Calculated properties

compound; system; functional; remark; Bader effective charge of chlorine in the ground state [e]; q_Bader(Cl) with the core hole (hole charge included) [e]; number of electrons gained by the adsorbate on core-hole formation from Bader analysis, which overestimates the charge transfer
hydroxylated monoclinic HfO2(-111), with 2.3 terminal OH, 2.3 bridging OH and 2.3 H2O per nm²; "Cl atom (bonded to Mo; accepting 2 H bonds from O) of intact adsorbed MoO2Cl2, coverage 0.76 per nm²"; r2SCAN on r2SCAN+rVV10 geometries; a bond of the surface opens; -0.67; 0.02; 0.21